Calculated properties

formula  space group  system  theory  remark  result
amorphous In-Ga oxide (In:Ga = 1:5)  -  O atom (bonded to 3 Ga; 3.04 Å from the defect) at an O vacancy (charge 0; the missing O was bonded to 4 Ga; nearest metals Ga at 1.5 Å, Ga at 2.0 Å, Ga at 2.3 Å, Ga at 2.4 Å and Ga at 3.3 Å)  DFT (r2SCAN)  not checked against measurements; a learned potential made the glass; with the core hole its sign may differ  initial-state O 1s binding-energy shift (relative to its element's mean in the defect-free film) -0.41 eV; initial-state O 1s binding-energy shift (relative to the same atom without the defect) -0.28 eV
a-InGaZnO (In:Ga:Zn = 1:3:2)  -  Ga atom (bonded to 4 O; 3.71 Å from the defect) at interstitial H (charge +1; as a hydroxyl; nearest metals Ga at 2.4 Å, Zn at 2.6 Å, In at 3.0 Å, Ga at 3.1 Å and Zn at 3.3 Å)  DFT (r2SCAN)  such values missed their lab check; a learned potential made the glass  quadrupole coupling C_Q of ⁷¹Ga -15.4 MHz; field-gradient asymmetry η 0.67
OH⁻ attack on a Ge(OH)-OGeOH cluster representing GeO with Ge–O bond rupture in aqueous medium  -  3 extra explicit H2O, [etchant] = 1 M, associative pathway  ωB97M-V/SMD//B3LYP-D4  this method missed its lab check  Gibbs energy barrier at 25 °C (largest rise from the reactants or any minimum reached first) 72.9 kJ/mol; log10 of the Eyring rate per bond in s⁻¹ (25 °C, 1 mol/L of etchant) 0.0; log10 of the second-order Eyring rate constant per bond in L mol⁻¹ s⁻¹ (25 °C, dilute limit) 8.8
amorphous GeSe  -  reaction Ge-Ge + H2O → Ge-OH + H-Ge of one molecule with one Ge-Ge bond, at one 2.47 Å bond picked as typical, with the attacked Ge bonded to 2 Se and 2 Ge, and the leaving Ge to 2 Se and 2 Ge at angles of 91°, 102° and 151° to the bond, at the transition state  r²SCAN+rVV10  a learned potential made the glass  imaginary wavenumber with the rest of the glass held still 835 cm-1; distance from the attacked Ge to the leaving Ge 3.52 Å; distance from the attacked Ge to the molecule's O 1.91 Å; distance from the molecule's O to the transferred H 1.31 Å; distance from the leaving Ge to the transferred H 1.66 Å
(110)-oriented CaO surface  Fm-3m  O site 1.58 Å under the highest surface atom, stepped slab, 15.2 Å thick, 4.79 × 6.78 Å² cell  DFT (r2SCAN)  -  Bader charge -1.51 e; shortest O-Ca distance 2.245 Å
rutile TiO2 with 2 Y for Ti and 1 W for Ti in 16 formula units  -  lowest arrangement found, stress-free, space group P1, the ideal rutile cell's axes a ≤ b  PBEsol on r²SCAN+rVV10 geometries  not checked against measurements; the rutile cell can't hold a distortion that may lower it  mean Born effective charge of W along a 8.41 e; mean Born effective charge of W along b 8.28 e; mean Born effective charge of W along c 8.44 e; mean Born effective charge of O along a -2.94 e; mean Born effective charge of O along b -2.95 e; mean Born effective charge of O along c -3.39 e
pseudomorphic Al0.25Ga0.75N on GaN(0001)  -  Ga atom (bonded to 3 N at 1.86 to 1.87 Å; 2.4 Å from the defect's centre; 0.8 Å into the GaN from the interface at the Ga face (0001) of GaN) at an N vacancy (charge +3; 1.6 Å into the GaN from the interface at the Ga face (0001) of GaN) in a stack  hybrid DFT (HSE06)  one small model of the interface; the alloy is an ordered stand-in  intrinsic-atomic-orbital (IAO) charge of Ga (ground state) 0.88 e
the reaction AlH(CH3)2* → Al(CH3)2* + H* on Al-terminated θ-CuAl2(001) precovered with 2.2 dmap per nm²  -  1.83 nm² cell, dmap: 1-dimethylamino-2-propoxide  RPBE//rev-vdW-DF2  this method puts whole depositions too far uphill; the layer rearranges into a higher form than its reference, and a lower one may exist; the surface itself rearranges  reaction energy (each species adsorbed separately) 0.59 eV